Computed values

According to r2SCAN, orthorhombic Ir3Si2Y (Imma, no. 74) has a states at the Fermi level of 0.23 per eV per atom. At the r2SCAN level, Ag5InSn (C2/c) shows a states at the Fermi level of 0.27 per eV per atom. According to r2SCAN, Ni3Cu (P63/mmc) has a states at the Fermi level of 0.76 per eV per atom. At the r2SCAN level, tetragonal Al5HfPt (P4/mmm, no. 123) shows a states at the Fermi level of 0.31 per eV per atom. According to r2SCAN, hexagonal CrFe3Sc2 (P63/mmc, no. 194) has a states at the Fermi level of 0.70 per eV per atom. According to r2SCAN, Ba6RhAgAu (P-31c) has a states at the Fermi level of 0.62 per eV per atom. According to r2SCAN, orthorhombic FeRh3 (Cmmm, no. 65) has a states at the Fermi level of 0.93 per eV per atom. According to r2SCAN, Rh4AuGa3 (P4/mmm) has a states at the Fermi level of 0.42 per eV per atom. According to r2SCAN, tetragonal LaSi3Zn4 (P4/mmm, no. 123) has a states at the Fermi level of 0.21 per eV per atom. At the r2SCAN+rVV10 level, orthorhombic Ag2CdGeSe2Te2 (Fmm2, no. 42) shows a states at the Fermi level of 0.004 per eV per atom. According to r2SCAN, triclinic Ba8InSr2 (P-1, no. 2) has a states at the Fermi level of 0.71 per eV per atom. At the r2SCAN level, hexagonal AsCTaTi (P-6m2, no. 187) shows a states at the Fermi level of 0.21 per eV per atom. At the r2SCAN level, Mg3Rh2Ga2 (R-3m) shows a states at the Fermi level of 0.43 per eV per atom. At the r2SCAN level, Ni2FeS4 (Fd-3m) shows a states at the Fermi level of 0.45 per eV per atom. At the r2SCAN level, monoclinic Cu4La7O24Sn4Sr (Pm, no. 6) shows a states at the Fermi level of 0.19 per eV per atom. According to r2SCAN, monoclinic Ca2N4PuTi (P2/m, no. 10) has a states at the Fermi level of 0.065 per eV per atom. At the r2SCAN level, tetragonal Dy2MgSi2 (P4/mbm, no. 127) shows a states at the Fermi level of 0.29 per eV per atom. According to r2SCAN, LaAg3Ga (Cm) has a states at the Fermi level of 0.42 per eV per atom. At the r2SCAN level, Ba2Rh3AgSn4 (P-4m2) shows a states at the Fermi level of 0.64 per eV per atom. According to r2SCAN, orthorhombic Au5CuZn6 (Immm, no. 71) has a states at the Fermi level of 0.23 per eV per atom. According to r2SCAN, monoclinic EuGeNi (P21/c, no. 14) has a states at the Fermi level of 0.57 per eV per atom. According to r2SCAN, Zr3Fe8In (R3m) has a states at the Fermi level of 0.65 per eV per atom. At the r2SCAN level, cubic Pt4SrY (F-43m, no. 216) shows a states at the Fermi level of 0.73 per eV per atom. At the r2SCAN level, orthorhombic BiIn4Sn (Pmmn, no. 59) shows a states at the Fermi level of 0.46 per eV per atom.